[v2-sregTM] Sn2V2STe7 in P3m1: density of states within about 0.4 eV of the Fermi energy = 0.557 states/eV per atom, spin polarization around the Fermi energy = 11.43 %, largest atomic spin magnetic moment = 1.174 μB
[r²SCAN] BiCu2BSe4 in Ama2: density of states within about 0.4 eV of the Fermi energy = 0.152 states/eV per atom
[LDA] Si3C2Ge in Cm, -0.75% biaxial strain in the (001) plane: density of states within about 0.4 eV of the Fermi energy = 0.137 states/eV per atom, strain energy per atom = 1.329 meV atom⁻¹, avg. in-plane stress (+ = tension) = -2.217 GPa
[rSCAN] ZrW3S8 in P-6m2, on the lattice of W3VS8: density of states within about 0.4 eV of the Fermi energy = 0.122 states/eV per atom
[HISS] WTiS2Se2 in P-3m1, +1% biaxial strain in the (0001) plane, other dimensions held: density of states within about 0.4 eV of the Fermi energy = 0.174 states/eV per atom
[rVV10] C12H12Br4CuN2 in P-1, +1.6% biaxial strain in the (100) plane (remark: doubtful: a missing or small moment may come from starting with too little spin, or none): density of states within about 0.4 eV of the Fermi energy = 0.088 states/eV per atom
[r2SCAN-L] Ag2Au8VNb in P4/mmm: density of states within about 0.4 eV of the Fermi energy = 0.531 states/eV per atom
[PBEsol] GaCoRuTa in P-43m: density of states within about 0.4 eV of the Fermi energy = 0.530 states/eV per atom, spin polarization around the Fermi energy = 12.35 %, largest atomic spin magnetic moment = 0.653 μB, total-energy difference E − E(ordered F-43m) = -40.56 meV atom⁻¹
[r2SCAN-L] AlMn2Si in I4/mmm, no spin: density of states within about 0.4 eV of the Fermi energy = 1.482 states/eV per atom
[r²SCAN] Ga2Co21B6 in Fm-3m, at 8 GPa: density of states within about 0.4 eV of the Fermi energy = 0.904 states/eV per atom, spin polarization around the Fermi energy = -59.60 %, largest atomic spin magnetic moment = 2.014 μB
[vdW-DF2] Pb3Sn2HgTe6 in C2/m: density of states within about 0.4 eV of the Fermi energy = 0.443 states/eV per atom
[LDA] W2Ta in P63/mmc: density of states within about 0.4 eV of the Fermi energy = 0.819 states/eV per atom
[vdW-DF-cx] RhZnTi4 in P4/nmm, at 4 GPa: density of states within about 0.4 eV of the Fermi energy = 0.723 states/eV per atom
[r²SCAN] Fe4Pd3Pt in I4/mmm, spins alternating (001) planes: density of states within about 0.4 eV of the Fermi energy = 0.720 states/eV per atom, largest atomic spin magnetic moment = 3.191 μB
[AM05] TiAg in R-3m: density of states within about 0.4 eV of the Fermi energy = 1.223 states/eV per atom
[r²SCAN] VTa2HfO8 in C222: density of states within about 0.4 eV of the Fermi energy = 0.307 states/eV per atom, spin polarization around the Fermi energy = 83.97 %, largest atomic spin magnetic moment = 2.407 μB